Crystal, Case, Method, Remark, ¹⁷O quadrupolar coupling constant C_Q [MHz]
amorphous InGaZnO4 (cooled at 270 K/ps), "O atom (bonded to 2 In and 1 Zn; 3.99 Å from the defect) at an O vacancy (charge +2; the missing O was bonded to 2 Ga and 1 Zn; nearest metals Ga at 2.1 Å, Ga at 2.7 Å, Zn at 2.7 Å, Ga at 3.4 Å and Zn at 3.9 Å)", HSE06 on r2SCAN geometries, "such values missed their lab check; a learned potential made the glass; the sign means little, as η is near 1", 4.49